Simulation summary

## D022 NbPd3, Zn_Pd defect (site 2 of 2), sublattice concentration 1/27
r2SCAN-L results
remark: doubtful: it includes the strain energy of another functional's geometry
ΔE_sub: 0.33 eV

## Ba2WInO6 (Fm-3m, no. 225), Ca_Ba defect, sublattice concentration 1/8
BLYP results
remark: doubtful: it includes the strain energy of another functional's geometry
ΔE_sub: 0.75 eV

## In5P2As3 (F222), S substituting for As (site 2 of 2), 1 in 9
r2SCAN+D3(BJ) results
remark: doubtful: it includes the strain energy of another functional's geometry
ΔE_sub: 0.13 eV

## TaWCo9Cu (R3m), Zr substituting for Ta, 1 in 4
r2SCAN+rVV10 results
remark: doubtful: it includes the strain energy of another functional's geometry
ΔE_sub: 0.19 eV

## Rh2Zn (I4/mmm, no. 139), Al_Zn defect, sublattice concentration 1/9
GGA-PBEsol results
ΔE_sub: -1.20 eV

## ScRh4Ga3 (R-3m), Pd substituting for Rh (8-fold site), 1 in 16
r²SCAN results
ΔE_sub: 0.56 eV

## Pt7Cu (Fm-3m, no. 225), Sb_Pt defect (next to 2 Cu and 10 Pt), sublattice concentration 1/28
r²SCAN results
remark: doubtful
ΔE_sub: -0.52 eV

## fcc palladium, Ti_Pd defect, sublattice concentration 1/27
optB88-vdW results
ΔE_sub: -3.49 eV

## delafossite PdCoO2 (R-3m, no. 166), Hf_Pd defect, sublattice concentration 1/7
r²SCAN results
remark: doubtful
ΔE_sub: -3.77 eV

## TaTi5O12 (C2/m, no. 12), S_O defect (site 2 of 5), sublattice concentration 1/24
GGA-PBEsol results
ΔE_sub: 4.47 eV

## Ba3Fe2ZnO9 (P-3m1, no. 164), K_Ba defect (site 1 of 2), sublattice concentration 1/6
OFR2 results
remark: doubtful: it includes the strain energy of another functional's geometry
ΔE_sub: 4.43 eV

## ordered Hf0.5Ti0.5Nb3 (Cmmm, no. 65), W_Nb defect (next to 2 Hf, 10 Nb and 2 Ti), sublattice concentration 1/24
PET-OMat-S (machine-learned potential) results
ΔE_sub: 0.04 eV

## bct indium metal, As_In defect, sublattice concentration 1/32
HSE results
ΔE_sub: 0.45 eV

## L12 TiPd3, Cd_Pd defect, sublattice concentration 1/24
r2SCAN+SOC results
ΔE_sub: 1.58 eV

## Cu2CdSiSSe3 (Cm, no. 8), Cl_S defect, sublattice concentration 1/4
PET-OMAD-S+D3(BJ) (machine-learned potential) results
ΔE_sub: 0.98 eV

## YSeO3F (P2_1/c, no. 14), H_O defect (3-fold site), sublattice concentration 1/12
HSE results
ΔE_sub: 4.39 eV

## TaNbRu5Co (P4/mmm, no. 123), Fe_Co defect, sublattice concentration 1/4
HSE results
remark: doubtful
ΔE_sub: -3.59 eV

## CaHfCu4Al2 (P-6m2, no. 187), Ti_Hf defect, sublattice concentration 1/4
r²SCAN results
ΔE_sub: 0.26 eV

## GeSi3C3Sn (C2, no. 5), B_C defect (site 4 of 4), sublattice concentration 1/12
r2SCAN+rVV10 results
ΔE_sub: 0.34 eV

## HgZn2Se3 (Cc, no. 9), S_Se defect (site 2 of 3), sublattice concentration 1/18
DFT-LDA results
remark: doubtful: it includes the strain energy of another functional's geometry
ΔE_sub: -0.35 eV

## HfRh4Zn2Si (P4/mmm, no. 123), Al_Si defect, sublattice concentration 1/4
HSE results
ΔE_sub: -0.76 eV

## BaRh2GaAs (I4mm, no. 107), P_As defect, sublattice concentration 1/5
GGA-PBEsol results
ΔE_sub: -0.58 eV

## InAl3B2P6 (P1, no. 1), Ge_In defect, sublattice concentration 1/4
r2SCAN+D3(BJ) results
ΔE_sub: 0.71 eV

## NbAs2 (niobium diarsenide) (C2/m, no. 12), Al_As defect (8-fold site), sublattice concentration 1/24
r2SCAN+SOC results
remark: doubtful: it includes the strain energy of another functional's geometry
ΔE_sub: 1.81 eV

## GaI2 (C2/m), Si substituting for Ga, 1 in 8
rVV10 results
remark: doubtful
ΔE_sub: 1.24 eV

## BaBiBS4 (P-1), Zn substituting for B, 1 in 6
HSE results
ΔE_sub: 2.15 eV

## Ca2Ag4Zn3Al (C222, no. 21), Cd_Zn defect (8-fold site), sublattice concentration 1/9
WC results
remark: doubtful: it includes the strain energy of another functional's geometry
ΔE_sub: 0.07 eV

## MgZn7S5Se3 (Cm, no. 8), Br_S defect (site 3 of 5), sublattice concentration 1/10
MACE-MPA-0 (machine-learned potential) results
ΔE_sub: 0.33 eV

## Y3Fe2Ge7 (P2/m), Sb substituting for Ge (site 4 of 4), 1 in 14
DFT-LDA results
remark: doubtful: it includes the strain energy of another functional's geometry
ΔE_sub: 0.58 eV

## TiIrCo6 (P4/mmm, no. 123), Ag_Ir defect, sublattice concentration 1/4
r²SCAN results
remark: doubtful
ΔE_sub: 1.22 eV

## Ba2RuN2 (I4/mmm, no. 139), La_Ba defect, sublattice concentration 1/10
PET-MAD-S 1.6 (machine-learned potential) results
ΔE_sub: -1.01 eV

## Hf3Si2 (P4/mbm, no. 127), Pd_Si defect, sublattice concentration 1/12
GGA-PBEsol results
ΔE_sub: 1.33 eV